{"compound": "amorphous Ga-Zn-O with Ga:Zn = 5:1", "system": "Ga atom (bonded to 4 O at 1.82 to 1.84 Å), pristine, quenched model 5", "method": "r2SCAN with semicore states", "remark": "such values missed their lab check; a learned potential made the glass; the sign means little, as η is near 1", "quadrupole coupling C_Q of ⁷¹Ga [MHz]": 8.8}
{"compound": "amorphous In-Ga oxide (In:Ga = 1:5)", "system": "Ga atom (bonded to 4 O; 3.45 Å from the defect) at interstitial H (charge -1; as H on metal; nearest metals Ga at 1.5 Å, In at 2.3 Å, Ga at 2.3 Å, Ga at 3.5 Å and Ga at 3.5 Å)", "method": "DFT-r2SCAN", "remark": "such values missed their lab check; a learned potential made the glass; usually not the lowest form at this charge; includes a lasting rearrangement of the glass", "quadrupole coupling C_Q of ⁷¹Ga [MHz]": 29.4, "field-gradient asymmetry η": 0.50}
{"compound": "amorphous Ga-Zn-O with Ga:Zn = 2:1", "system": "Ga atom (bonded to 4 O; 3.17 Å from the defect) at an O vacancy with one H 3.5 Å away (charge -1; as H on metal; the missing O was bonded to 2 Ga and 1 Zn; the metals nearest to the vacant site are Ga at 1.3 Å, Ga at 1.8 Å, Zn at 2.1 Å, Ga at 3.2 Å and Ga at 3.5 Å)", "method": "HSE06 on r2SCAN geometries", "remark": "such values missed their lab check; a learned potential made the glass; metals trap two of the electrons", "quadrupole coupling C_Q of ⁷¹Ga [MHz]": 31.8}